Within DFT (PBE), Fe7CuC2 (space group P4/mmm) (under biaxial strain of -1.5% in the (001) plane) (remark: doubtful: it includes the strain energy of another functional's geometry) is found to have an elastic strain energy of 40.03 meV/atom.
ordered Ge2.5Si1.5C (space group R3m) (under biaxial strain of -3% in the (0001) plane) was studied in DFT (PBEsol) (remark: doubtful), where its elastic strain energy equals 16.48 meV/atom.
Within CHGNet 0.3.0 (machine-learned potential), AsTe (space group Fm-3m) (uniaxial strain ε = +2.4% along [111]) is found to have an elastic strain energy of 1.037 meV/atom and a σ (uniaxial, tension positive) of 0.566 GPa.
Within rigid-ion Morse (force field), ordered Mg0.25Zn0.75O (space group Cc) (under biaxial strain of -3% in the (001) plane) is found to have an elastic strain energy of 8.994 meV/atom and a mean biaxial stress (tension positive) of -3.943 GPa.
NaCl-type magnesium telluride (+1.5% biaxial strain in (001), no Poisson relaxation) was studied in WC, where its elastic strain energy equals 4.154 meV/atom and its mean biaxial stress (tension positive) equals 1.698 GPa.
BiCd2Ba2AsF2 (space group P4mm) (+1% biaxial strain in (001), no Poisson relaxation) was studied in PET-MAD-S 1.6+D3(BJ) (machine-learned potential), where its elastic strain energy equals 1.659 meV/atom and its mean biaxial stress (tension positive) equals 1.048 GPa.
Bi8Te9 (space group R-3m) (+0.75% biaxial strain in the (0001) plane) was studied in PET-MAD-S 1.6+D3(BJ) (machine-learned potential), where its elastic strain energy equals 0.544 meV/atom and its mean biaxial stress (tension positive) equals 0.340 GPa.
Within PET-OMat-S (machine-learned potential), CdAg3 (space group Pnnm) (+1% biaxial strain in (100), no Poisson relaxation) is found to have an elastic strain energy of 1.949 meV/atom and a mean biaxial stress (tension positive) of 1.640 GPa.
Within rev-vdW-DF2, paraelectric lithium metaniobate (under biaxial strain of +1.5% in the (0001) plane) is found to have an elastic strain energy of 4.209 meV/atom and a mean biaxial stress (tension positive) of 4.042 GPa.
Co4B3 (space group C2/c) (under biaxial strain of -1.5% in the (100) plane) was studied in MACE-MPA-0 (machine-learned potential), where its elastic strain energy equals 6.079 meV/atom and its mean biaxial stress (tension positive) equals -8.121 GPa.
Within SevenNet-l3i5 (machine-learned potential), Ge3C (space group P2/m) (+1.2% biaxial strain in the (001) plane) is found to have an elastic strain energy of 0.362 meV/atom and a mean biaxial stress (tension positive) of 0.274 GPa.
ordered Hf0.5Zr0.5O2 (space group P-4m2) (uniaxial ε_[100] = +2%, ε⊥ = 0) was studied in DFT (PBE), where its elastic strain energy equals 4.816 meV/atom and its σ (uniaxial, tension positive) equals 6.728 GPa.
AlScIn2O6 (space group Cm) (uniaxial strain ε = -1% along [100]) was studied in DFT (PBE), where its elastic strain energy equals 0.323 meV/atom and its σ (uniaxial, tension positive) equals -0.793 GPa.
Within PBE+D3(BJ), ordered GaTe0.5Se0.5 (space group P-6m2) (under biaxial strain of -2.4% in the (0001) plane) is found to have an elastic strain energy of 9.718 meV/atom and a mean biaxial stress (tension positive) of -2.483 GPa.
Within DFT (PBE), Cd2BaP2 (space group P-3m1) (under biaxial strain of -0.8% in the (0001) plane) is found to have an elastic strain energy of 1.191 meV/atom and a mean biaxial stress (tension positive) of -0.908 GPa.
Within DFT (PBEsol), vacancy-ordered double perovskite Rb2SnBr6 (space group Fm-3m) (-2.25% biaxial strain in the (001) plane, other dimensions held) is found to have an elastic strain energy of 3.645 meV/atom and a mean biaxial stress (tension positive) of -0.784 GPa.
Within r2SCAN meta-GGA, ordered Hg0.5Zn0.5Te (space group R3m) (sheared by +1.5% between the [1-100] and [0001] axes) is found to have an elastic strain energy of 0.367 meV/atom and a shear stress of 0.240 GPa.
Within DFT (PBE), Co8MoNb2Ti (space group P-4m2) (under biaxial strain of +2% in the (100) plane) (remark: doubtful) is found to have an elastic strain energy of 10.44 meV/atom.
hafnium(IV) silicate (space group F-43m) (under biaxial strain of +1% in the (111) plane) was studied in DFT (PBE), where its elastic strain energy equals 1.738 meV/atom and its mean biaxial stress (tension positive) equals 1.309 GPa.
InGa3AlSb5 (space group Imm2) (-2.4% biaxial strain in the (001) plane) was studied in DFT (PBE) (remark: doubtful), where its elastic strain energy equals 8.646 meV/atom.
ordered Hf0.75Zr0.25O2 (space group P-42m) (under biaxial strain of -3.6% in the (001) plane) was studied in DFT-LDA, where its elastic strain energy equals 57.92 meV/atom and its mean biaxial stress (tension positive) equals -25.21 GPa.
Within EAM (force field), Mo2W (space group C2/m) (under biaxial strain of -1% in the (001) plane) is found to have an elastic strain energy of 5.045 meV/atom and a mean biaxial stress (tension positive) of -5.201 GPa.
RuHfPb2O6 (space group I4/m) (under biaxial strain of -2.4% in the (110) plane) was studied in CHGNet 0.3.0 (machine-learned potential), where its elastic strain energy equals 12.27 meV/atom and its mean biaxial stress (tension positive) equals -6.759 GPa.
SnZrPb2Se6 (space group Cm) (sheared by +0.75% between the [100] and [010] axes) was studied in PET-OMat-S (machine-learned potential), where its elastic strain energy equals 0.052 meV/atom and its shear stress equals 0.069 GPa.